First-principles data

| crystal | space group | case | functional | result |
|---|---|---|---|---|
| Co7Fe | P-6m2, no. 187 | - | DFT (PBEsol) | polycrystalline shear wave velocity 3.212 km/s; θD from the mean sound velocity 489.4 K |
| Mg6MnGa2 | - | (10-10) film, about 14 Å thick (on the ordered crystal's own axes), with In for the outermost Ga | BEEF-vdW | total magnetic moment per atom 0.36 μB per atom |
| CoIr5Cu2Al6 | Pm | - | MACE-MPA-0 (machine-learned potential) | V/N 14.0 Å³ per atom |
| Al4CoIr5(110) surface | P4/mmm, no. 123 | 4.2 Å thin film | DFT (PBEsol) | mean NN distance 2.545 angstrom; vertical distance between the film's topmost and bottommost nuclei 2.300 angstrom; shortest interatomic contact 2.482 angstrom |